Computed values

A Ti atom (bonded to 4 F, and to 2 O of the surface) of intact adsorbed TiF4 on hydroxylated monoclinic HfO2(-111), with 2.3 terminal OH and 2.3 bridging OH per nm² (coverage 0.76 per nm²) was studied in HSE06 ΔSCF on r2SCAN+rVV10 geometries (remark: not checked against measurements; less sure, as electrons probably drifted into a level that the hole pulls down; less sure for a transition metal in a compound), where its XPS chemical shift of Ti 2p3/2 vs. Ti bonded to 4 F in TiF4(g) equals -2.98 eV.

A Ti atom (bonded to 4 Br, and to 4 Ir of the surface) of intact adsorbed TiBr4 on clean Ir(111) (coverage 0.98 per nm²) was studied in PBEsol ΔSCF on r2SCAN+rVV10 geometries (remark: not checked against measurements; less sure for a transition metal in a compound), where its work-function-corrected Ti 2p3/2 binding energy shift vs. Ti with 4 bonded Br neighbours in TiBr4 vapour (Φ of the adsorbate-free surface added) equals -3.15 eV.

A Ti atom (bonded to 4 Cl, and to As of the surface) of intact adsorbed TiCl4 on clean (110) surface of GaAs (coverage 0.74 per nm²) was studied in HSE06 ΔSCF on r2SCAN+rVV10 geometries (remark: not checked against measurements; less sure, as electrons probably drifted into a level that the hole pulls down; less sure for a transition metal in a compound), where its XPS chemical shift of Ti 2p3/2 vs. Ti bonded to 4 Cl in TiCl4(g) equals -3.79 eV.

A surface Ti atom (bonded to 3 N, and to 2 O of the adsorbate; 0.8 Å above the adsorbate-free surface's top heavy atom) beside intact adsorbed O2 on NH/TiN(111) (1 ML, bulk-continuation N sites) (coverage 1.08 per nm²) was studied in RPBE ΔSCF on r2SCAN+rVV10 geometries (remark: its lab check passed, but had no case like this; an idealized termination; a bond of the surface opens), where its Ti 2p3/2 CLS relative to the substrate component equals 0.75 eV.

A surface Ti atom (bonded to 5 O, and to N of the adsorbate; 1.2 Å below the adsorbate-free surface's top heavy atom; one of 2 alike) beside the adsorbed product of the step N2H4 → NHNH2* + H* (N2H4 dissociates at a bond to H) on clean (110) face of TiO2 in the rutile structure (coverage 0.87 per nm²) was studied in r2SCAN ΔSCF on r2SCAN+rVV10 geometries (remark: the product may have lower forms; less sure for a transition metal in a compound), where its Ti 2p3/2 CLS relative to the substrate component equals -0.13 eV, its initial-state contribution to the substrate-referenced titanium 2p3/2 binding-energy shift equals -0.15 eV and its Ti 2p3/2 final-state shift vs. the substrate line equals 0.02 eV.

A Ti atom (bonded to 4 Cl, and to 2 O of the surface) of intact adsorbed TiCl4 on bare amorphous Al2O3 substrate (coverage 0.90 per nm²) was studied in r2SCAN ΔSCF on r2SCAN+rVV10 geometries (remark: not checked against measurements; one small patch, and a learned potential made the glass; at best metastable, as a reacted form is lower; less sure, as electrons probably drifted into a level that the hole pulls down; less sure for a transition metal in a compound), where its XPS chemical shift of Ti 2p3/2 vs. Ti bonded to 4 Cl in TiCl4(g) equals -0.81 eV and its final-state contribution to the Ti 2p3/2 core-level shift relative to Ti bonded to 4 Cl in gas-phase TiCl4 equals -1.35 eV.

A Ti atom (in I3Ti; bonded to 3 I, and to 4 Rh of the surface) of reacted TiI4 (split into I3Ti (on Rh) and I (on Rh)) on clean Rh(111) (coverage 1.01 per nm²) was studied in RPBE ΔSCF on r2SCAN+rVV10 geometries (remark: not checked against measurements; other products may be lower; less sure for a transition metal in a compound), where its core-level Ti 2p3/2 binding-energy shift (relative to Ti bonded to 4 I in gaseous titanium tetraiodide, after adding the adsorbate-free surface's work function) equals -3.43 eV.

Within PBEsol ΔSCF on r2SCAN+rVV10 geometries, a Ti atom (bonded to 4 O, and to O of the surface) of intact adsorbed Ti(OMe)4 on Si(100)-(2×1), with one OH and one H on each dimer, and every OH on the same side of the row (coverage 0.85 per nm²) (remark: not checked against measurements; the surface is metastable, as it has a lower form; at best metastable, as a reacted form is lower; less sure, as electrons probably drifted into a level that the hole pulls down; less sure for a transition metal in a compound) is found to have a core-level Ti 2p3/2 binding-energy shift (relative to Ti bonded to 4 O in gaseous Ti(OMe)4) of -0.86 eV.

Within r2SCAN ΔSCF on r2SCAN+rVV10 geometries, a surface Ti atom (bonded to 8 Si, and to C of the adsorbate; 0.1 Å below the adsorbate-free surface's top heavy atom) beside intact adsorbed CH2 on clean (001)-oriented C54 TiSi2 surface (coverage 0.64 per nm²) (remark: its lab check passed, but had no case like this; the thin slab distorts; the surface is metastable, as it has a lower form) is found to have a Ti 2p3/2 CLS relative to the substrate component of 0.34 eV, an initial-state contribution to the substrate-referenced titanium 2p3/2 binding-energy shift of 0.69 eV and a Ti 2p3/2 final-state shift vs. the substrate line of -0.35 eV.